First-principles data

Formula & Symmetry & Case & Functional & Remark & Result & observed \\
\hline
Nb$_{2}$W$_{5}$ & No. 166 & +1% biaxial strain parallel to (11-20) & PBEsol & - & near-Fermi-level density of states (DOS, window half-width ≈ 0.2 eV) 0.412 states/eV per atom; E$_{strain}$ 4.278 meV per atom; mean in-plane normal stress in the tension-positive convention 4.415 GPa & - \\
Pt$_{2}$Pd$_{5}$ & No. 12 & - & SevenNet-l3i5 (machine-learned potential) & without LO-TO splitting & highest phonon wavenumber at q = 0 (without LO–TO splitting) 179 1/cm & - \\
CdBr$_{2}$ (cadmium dibromide) & - & two-dimensional crystal & HSE06 & - & computed lowest direct band-gap energy E$_{dir}$ 4.289 eV & - \\
ReAu$_{3}$Cu & No. 15 & -1% biaxial strain parallel to (100) & HSE12s & - & computed bandgap energy 0.00 eV & - \\
IrSnSe$_{4}$ & No. 10 & - & HSE06+D3(BJ) & without LO-TO splitting & highest phonon wavenumber at q = 0 (without LO–TO splitting) 244 1/cm & - \\
SrTiN$_{2}$O$_{8}$ & No. 15 & biaxially strained by -3.6% in the (100) plane, cell otherwise fixed & HSE06 & - & computed lowest direct band-gap energy E$_{dir}$ 3.851 eV & - \\
InAl$_{3}$PSb$_{3}$ & No. 25 & - & PBEsol & - & minimum optical phonon frequency ω$_{min}$ at the Γ point (imaginary modes negative) 39.19 1/cm & - \\
PbO (plumbous oxide) & No. 186 & - & RPA@r2SCAN & - & formation energy -0.99 eV atom⁻¹ & PbO (phase not stated): formation enthalpy -217 kJ/mol, or -1.12 eV/atom (298 K) \\